Simulation summary

[DFT-HSE06] SnSi5 [P1], Ga incorporated on the Si sublattice (GaSi) (site 8 of 10), 1 in 30: calculated ε(lowest unoccupied) − ε(highest occupied) = 0.000 eV
[DFT-HSE06] La6SiGe2Se3 [P-1], Sb incorporated on the Ge sublattice (SbGe), 1 in 6: calculated ε(lowest unoccupied) − ε(highest occupied) = 0.000 eV
[HSE06+D3(BJ)] ordered SnSe1.5Te0.5 [Pm], Al incorporated on the Sn sublattice (AlSn) (next to 5 Se and 1 Te), 1 in 8: calculated ε(lowest unoccupied) − ε(highest occupied) = 0.000 eV
[DFT-r2SCAN] In4N3P [Pm], S substituting for P, 1 in 4: calculated ε(lowest unoccupied) − ε(highest occupied) = 0.000 eV
[BEEF-vdW] ScPdP [Pnma], neutral Pd-on-P antisite, 24-atom cell: calculated ε(lowest unoccupied) − ε(highest occupied) = 0.000 eV
[DFT-PBEsol] Sc3In3TiSe8 [R-3m], Cd incorporated on the In sublattice (CdIn), 1 in 6: calculated ε(lowest unoccupied) − ε(highest occupied) = 0.000 eV
[HSE06+D3(BJ)] LiH3NI [P2_1], neutral H vacancy (VH) (site 1 of 3), 24-atom cell: calculated ε(lowest unoccupied) − ε(highest occupied) = 2.554 eV, net spin magnetization integrated over the cell = 1 μB
[DFT-r2SCAN] GdFeO3-type YVO3, Ba incorporated on the Y sublattice (Ba_Y), 12.5% Ba: calculated ε(lowest unoccupied) − ε(highest occupied) = 0.000 eV